| Compound | Space group | System | Method | Result |
|---|---|---|---|---|
| Si2ON2 | Cmc21 | Zr on Si's site | DD-RSH-CAM | distance from the Zr atom to its nearest neighbour, O (charge +1) 1.96 Å; displacement of the Zr atom from the lattice site (charge +1) 0.27 Å; distance from the Zr atom to its nearest neighbour, O (charge 0) 1.90 Å; displacement of the Zr atom from the lattice site (charge 0) 0.21 Å; distance from the Zr atom to its nearest neighbour, O (charge -1) 1.93 Å; displacement of the Zr atom from the lattice site (charge -1) 0.35 Å |
| α-Ga2O3 | R-3c | Zr on Ga's site | r2SCAN meta-GGA | distance from the Zr atom to its nearest neighbour, O (charge +1) 2.01 Å; displacement of the Zr atom from the lattice site (charge +1) 0.06 Å |
| α-quartz GeO₂ | - | Zr_Ge center | HSE06 hybrid DFT | distance from the Zr atom to its nearest neighbour, O (charge +2) 1.87 Å; displacement of the Zr atom from the lattice site (charge +2) 1.42 Å; distance from the Zr atom to its nearest neighbour, O (charge 0) 1.94 Å; displacement of the Zr atom from the lattice site (charge 0) 0.13 Å |